Computed values

r²SCAN+rVV10 run on bare aluminum (111) substrate, gain peak (mostly the C-O stretch of CO bonded to Ru) in the infrared difference spectrum (after less before, reacting groups only, field normal to the surface, 20 cm-1 line width) of the step Ru(dmbd)(CO)3 → Ru(dmbd)(CO)2* + CO* (dmbd = 2,3-dimethylbutadiene), 1.1 nm² per periodic cell (remark: not checked against measurements; the product may have lower forms) finished: per-cell gain in infrared absorption intensity, given as that of one equally tall line = 160 km/mol
r²SCAN+rVV10 run on low-cristobalite SiO2(101) (single-silanol coverage: 4.9 nm⁻²), gain peak (mostly the O-H stretch of OH bonded to Si) in the infrared difference spectrum (after less before, reacting groups only, field normal to the surface, 20 cm-1 line width) of the step O-HfI3* + H → O-HfI2* + HI (earlier: HfI4 binds at O-H and loses I as HI), 1.6 nm² per periodic cell (remark: not checked against measurements; the product may have lower forms) finished: per-cell gain in infrared absorption intensity, given as that of one equally tall line = 42 km/mol
r²SCAN+rVV10 run on clean Si(001)-2×1, gain peak (mostly the symmetric Ge-H stretch of GeH2 bonded to two Ge) in the infrared difference spectrum (after less before, reacting groups only, field normal to the surface, 20 cm-1 line width) of the step Ge2H6(g) → Ge2H5* + H* (at the two atoms of one dimer (bare Si and bare Ge)), 2.4 nm² cell (remark: not checked against measurements; the product may have lower forms) finished: per-cell gain in infrared absorption intensity, given as that of one equally tall line = 20 km/mol
r²SCAN+rVV10 run on amorphous Si3N4 with 4.3 NH2 and 4.3 NH per nm², gain peak (mostly the N-H stretch of weakly hydrogen-bonded NH bonded to two Si) in the infrared difference spectrum (after less before, reacting groups only, field normal to the surface, 20 cm-1 line width) of the step N-H* + Hf(NMe2)4 → N-Hf(NMe2)3* + HNMe2, 1.2 nm² cell (remark: not checked against measurements; one small patch, and a learned potential made the glass; the product may have lower forms) finished: per-cell gain in infrared absorption intensity, given as that of one equally tall line = 15 km/mol